DFT results

With transition-state theory on HSE06-D3(BJ)//r2SCAN+rVV10, we obtain for the etch step (*O)2Si(OH)2 + HF(g) → (*O)2SiF(OH) + H2O(g) (HF replacing OH) on amorphous SiO2 with 4.1 OH per nm² (at a site where one Si atom starts bonded to O at 1.60, O at 1.63, O at 1.64, O at 1.64 Å, 1.45 nm² cell) (remark: r2SCAN+rVV10 missed its lab check on barriers; one patch of a glass that a learned potential made; one site of one small amorphous model; the surface is metastable, as it has a lower form) a log10(rate/s⁻¹) per free site, from the gas at 1 Torr and 25 °C of -4.0, a log10(rate/s⁻¹) per free site, from the gas at 1 Torr and 250 °C of -1.4, a log10(rate/s⁻¹) per free site, from the gas at 1 Torr and 600 °C of 0.1, a common logarithm of the elementary-step rate constant in s⁻¹ at 25 °C, referenced to the adsorbed state of -3.2, a common logarithm of the elementary-step rate constant in s⁻¹ at 250 °C, referenced to the adsorbed state of 3.2 and a common logarithm of the elementary-step rate constant in s⁻¹ at 600 °C, referenced to the adsorbed state of 6.6. With transition-state theory on HSE06-D3(BJ)//r2SCAN+rVV10, we obtain for the reaction Ge2H6(g) → GeH3* + GeH3* (dissociative adsorption; GeH3 goes to the Si atom and GeH3 to the Ge atom) at the two atoms of one dimer (bare Si and bare Ge) on otherwise H-passivated Si(001)-2×1 surface (A = 2.36 nm² per surface cell) (remark: r2SCAN+rVV10 missed its lab check on barriers; a lower path may exist) a log10(rate/s⁻¹) per free site from the gas at 1 Torr, 400 °C of 1.1, a log10(rate/s⁻¹) per free site from the gas at 1 Torr, 600 °C of 1.3, a log10(rate/s⁻¹) per free site from the gas at 1 Torr, 800 °C of 1.5, a log10(rate/s⁻¹) per free site from the gas at 1 Torr, 1000 °C of 1.6, a log k (base 10, s⁻¹) referenced to the adsorbed state, T = 400 °C of 7.3 and a log k (base 10, s⁻¹) referenced to the adsorbed state, T = 600 °C of 8.5. With transition-state theory on rev-vdW-DF2//r2SCAN+rVV10, we obtain for the reaction BCl3(g) + H* → BCl2* + HCl(g) (exchange with a surface group; the two bonds swap partners) at a surface Ge atom on H-terminated Ge(111) (A = 1.25 nm² per surface cell) (remark: not checked against measurements) a log10(rate/s⁻¹) per free site from the gas at 1 Torr, 300 °C of -7.5, a log10(rate/s⁻¹) per free site from the gas at 1 Torr, 400 °C of -6.1, a log10(rate/s⁻¹) per free site from the gas at 1 Torr, 500 °C of -4.9, a log k (base 10, s⁻¹) referenced to the adsorbed state, T = 300 °C of 1.8, a log k (base 10, s⁻¹) referenced to the adsorbed state, T = 400 °C of 3.4 and a log k (base 10, s⁻¹) referenced to the adsorbed state, T = 500 °C of 4.7. Calculations on the etch step (*Si)2(*SiCl)Si• + BCl3(g) → (*Si)2(*SiCl)SiCl + BCl2(g) (the dangling bond taking Cl from BCl3) on Si(100)-(2×1), with one Cl on each dimer atom (1.18 nm² cell) with transition-state theory on RPBE//r2SCAN+rVV10 (remark: r2SCAN+rVV10 missed its lab check on barriers; semilocal DFT tends to lower or remove radicals' barriers; the products lie above the transition state) yield a log10(rate/s⁻¹) per free site, from the gas at 1 Torr and 25 °C of -20.8, a log10(rate/s⁻¹) per free site, from the gas at 1 Torr and 250 °C of -10.8 and a log10(rate/s⁻¹) per free site, from the gas at 1 Torr and 600 °C of -5.3.